[ωB97X-D3(BJ)] gaseous Ir(MeCp)(CO)2⁺, doublet, cation of: dicarbonyl(methylcyclopentadienyl)iridium: Hirshfeld charge q(Ir) = 0.21 e, total Hirshfeld charge of the CH₃C₅H₄ fragment = 0.50 e, q_Hirshfeld per CO ligand = 0.14 e, Hirshfeld spin density on Ir = 0.50, sum of Hirshfeld atomic spin populations over the methylcyclopentadienyl (MeCp) ligand = 0.31, Hirshfeld spin population per carbonyl ligand = 0.09
[ωB97X-D3(BJ)] gaseous Ir(hfac)(C2H4)2⁻, doublet, anion of: bis(ethylene)(hexafluoroacetylacetonato)iridium: Hirshfeld charge q(Ir) = 0.27 e, Hirshfeld charge on the hexafluoroacetylacetonato ligand = -0.95 e, Hirshfeld charge on each ethylene ligand = -0.16 e, Hirshfeld spin density on Ir = 0.00, Hirshfeld spin population on the hexafluoroacetylacetonato ligand = 0.98, Hirshfeld spin population on each ethylene ligand = 0.01
[ωB97X-D3(BJ)] gaseous Ir(EtCp)2⁻, singlet, anion of: bis(ethylcyclopentadienyl)iridium: Hirshfeld charge q(Ir) = 0.10 e, least positive Hirshfeld charge on one ethylcyclopentadienyl ligand = -0.67 e, most positive Hirshfeld charge on one ethylcyclopentadienyl ligand = -0.44 e
[ωB97X-D3(BJ)] gaseous IrF3Cl, name: chlorotrifluoroiridium: Hirshfeld charge q(Ir) = 0.60 e, minimum Hirshfeld charge on a single F atom = -0.19 e, most positive Hirshfeld charge on a single F atom = -0.18 e, Hirshfeld charge q(Cl) = -0.05 e, Hirshfeld spin density on Ir = 2.06, minimum Hirshfeld atomic spin population ρs(F) = 0.20
[ωB97X-D3(BJ)] gaseous IrCp(CO)(PMe3)⁻, doublet, anion of: carbonyl(cyclopentadienyl)(trimethylphosphine)iridium (remark: the ion is at best metastable): Hirshfeld charge q(Ir) = -0.10 e, sum of Hirshfeld atomic charges over the C5H5 ligand = -0.56 e, sum of Hirshfeld atomic charges over the CO ligand = -0.34 e, Hirshfeld charge on the trimethylphosphine ligand = 0.00 e, Hirshfeld spin density on Ir = 0.47, Hirshfeld spin population on the Cp ligand = 0.21
[ωB97X-D3(BJ)] gaseous IrMeF3⁻, triplet, anion of: trifluoro(methyl)iridium: Hirshfeld charge q(Ir) = 0.25 e, methyl ligand charge (Hirshfeld) = -0.26 e, minimum Hirshfeld charge on a single F atom = -0.43 e, most positive Hirshfeld charge on a single F atom = -0.28 e, Hirshfeld spin density on Ir = 1.63, Hirshfeld spin population ρs(CH₃) = 0.01
[ωB97X-D3(BJ)] gaseous Ir(N2)⁻, singlet, anion of: (dinitrogen)iridium (remark: a ground state's spin is unsure): Hirshfeld charge q(Ir) = -0.68 e, Hirshfeld charge on the dinitrogen ligand = -0.32 e
[ωB97X-D3(BJ)] gaseous Ir(MeCp)(chd)⁻, doublet, rearranged, anion of: (1,3-cyclohexadiene)(methylcyclopentadienyl)iridium (remark: the ion is at best metastable): Hirshfeld charge q(Ir) = 0.05 e, Hirshfeld spin density on Ir = 0.71
[ωB97X-D3(BJ)] gaseous IrCp(CO)(NMe3)⁺, doublet, cation of: carbonyl(cyclopentadienyl)(trimethylamine)iridium: Hirshfeld charge q(Ir) = 0.20 e, sum of Hirshfeld atomic charges over the C5H5 ligand = 0.32 e, sum of Hirshfeld atomic charges over the CO ligand = 0.07 e, Hirshfeld charge on the trimethylamine ligand = 0.41 e, Hirshfeld spin density on Ir = 0.57, Hirshfeld spin population on the Cp ligand = 0.27
[ωB97X-D3(BJ)] gaseous IrCp(C4H6)⁺, doublet, cation of: (butadiene)(cyclopentadienyl)iridium: Hirshfeld charge q(Ir) = 0.30 e, sum of Hirshfeld atomic charges over the C5H5 ligand = 0.38 e, Hirshfeld charge on the butadiene ligand = 0.32 e, Hirshfeld spin density on Ir = 0.52, Hirshfeld spin population on the Cp ligand = 0.21, Hirshfeld spin population on the butadiene ligand = 0.27
[ωB97X-D3(BJ)] gaseous IrO2Br, name: bromodioxoiridium: Hirshfeld charge q(Ir) = 0.51 e, Hirshfeld charge per O atom = -0.21 e, Hirshfeld charge q(Br) = -0.08 e
[ωB97X-D3(BJ)] gaseous IrF(CO), name: carbonylfluoroiridium: Hirshfeld charge q(Ir) = 0.39 e, Hirshfeld charge q(F) = -0.35 e, sum of Hirshfeld atomic charges over the CO ligand = -0.05 e, Hirshfeld spin density on Ir = 1.98, Hirshfeld spin density on F = 0.02, Hirshfeld Nα − Nβ for the carbonyl ligand = 0.00
[ωB97X-D3(BJ)] gaseous Ir(C2H4)(CO), name: carbonyl(ethylene)iridium: Hirshfeld charge q(Ir) = 0.01 e, Hirshfeld charge on the C2H4 ligand = 0.03 e, sum of Hirshfeld atomic charges over the CO ligand = -0.04 e, Hirshfeld spin density on Ir = 1.02, Hirshfeld spin population on the ethylene ligand = 0.00, Hirshfeld Nα − Nβ for the carbonyl ligand = -0.02
[ωB97X-D3(BJ)] gaseous Ir(Me-amd)(cod)⁻, doublet, anion of: (1,5-cyclooctadiene)(N,N'-dimethylacetamidinato)iridium (remark: more diffuse functions might bind the anion more; the ion is at best metastable): Hirshfeld charge q(Ir) = 0.22 e, Hirshfeld charge on the N,N'-dimethylacetamidinato ligand = -0.63 e, Hirshfeld charge on the 1,5-cyclooctadiene ligand = -0.59 e, Hirshfeld spin density on Ir = 0.11, Hirshfeld spin population on the N,N'-dimethylacetamidinato ligand = 0.69, Hirshfeld spin population on the 1,5-cyclooctadiene ligand = 0.19
[ωB97X-D3(BJ)] gaseous Ir(allyl)⁺, doublet, cation of: (allyl)iridium: Hirshfeld charge q(Ir) = 0.61 e, net charge on the allyl group from Hirshfeld population analysis = 0.40 e, Hirshfeld spin density on Ir = 1.00, Hirshfeld spin population on the allyl ligand = 0.01
[ωB97X-D3(BJ)] gaseous Ir(MeCp)(C4H6)⁺, doublet, cation of: (butadiene)(methylcyclopentadienyl)iridium: Hirshfeld charge q(Ir) = 0.29 e, total Hirshfeld charge of the CH₃C₅H₄ fragment = 0.41 e, Hirshfeld charge on the butadiene ligand = 0.30 e, Hirshfeld spin density on Ir = 0.52, sum of Hirshfeld atomic spin populations over the methylcyclopentadienyl (MeCp) ligand = 0.21, Hirshfeld spin population on the butadiene ligand = 0.27
[ωB97X-D3(BJ)] gaseous IrCp(PH3)⁻, doublet, anion of: (cyclopentadienyl)(phosphine)iridium: Hirshfeld charge q(Ir) = -0.27 e, sum of Hirshfeld atomic charges over the C5H5 ligand = -0.52 e, Hirshfeld charge of the phosphine ligand = -0.21 e, Hirshfeld spin density on Ir = 0.75, Hirshfeld spin population on the Cp ligand = 0.15, Hirshfeld spin population on the PH₃ ligand = 0.11
[ωB97X-D3(BJ)] gaseous IrO2F2⁺, singlet, cation of: difluorodioxoiridium: Hirshfeld charge q(Ir) = 1.11 e, Hirshfeld charge per O atom = 0.00 e, Hirshfeld charge per F atom = -0.06 e
[ωB97X-D3(BJ)] gaseous IrCp(py), name: (cyclopentadienyl)(pyridine)iridium: Hirshfeld charge q(Ir) = 0.16 e, sum of Hirshfeld atomic charges over the C5H5 ligand = 0.02 e, Hirshfeld charge on the pyridine ligand = -0.18 e
[ωB97X-D3(BJ)] gaseous IrClBr3⁺, singlet, cation of: tribromochloroiridium: Hirshfeld charge q(Ir) = 0.39 e, Hirshfeld charge q(Cl) = 0.10 e, Hirshfeld charge per Br atom = 0.17 e
[ωB97X-D3(BJ)] gaseous IrBr(CO)3⁺, doublet, cation of: bromotricarbonyliridium: Hirshfeld charge q(Ir) = 0.27 e, Hirshfeld charge q(Br) = 0.04 e, lowest Hirshfeld charge on any carbonyl ligand = 0.21 e, Hirshfeld charge of the most positive CO ligand = 0.24 e, Hirshfeld spin density on Ir = 0.69, Hirshfeld spin density on Br = 0.27
[ωB97X-D3(BJ)] gaseous IrOF, name: fluorooxoiridium: Hirshfeld charge q(Ir) = 0.30 e, Hirshfeld charge q(O) = -0.13 e, Hirshfeld charge q(F) = -0.17 e
[ωB97X-D3(BJ)] gaseous IrMeCl2⁻, doublet, anion of: dichloro(methyl)iridium: Hirshfeld charge q(Ir) = -0.05 e, methyl ligand charge (Hirshfeld) = -0.21 e, Hirshfeld charge per Cl atom = -0.37 e, Hirshfeld spin density on Ir = 0.86, Hirshfeld spin population ρs(CH₃) = -0.01, spin population (Hirshfeld) of each chlorine atom = 0.08
[ωB97X-D3(BJ)] gaseous Ir(dmae)2⁺, singlet, cation of: bis(2-dimethylaminoethoxo)iridium: Hirshfeld charge q(Ir) = 0.33 e, Hirshfeld charge on each 2-dimethylaminoethoxo ligand = 0.33 e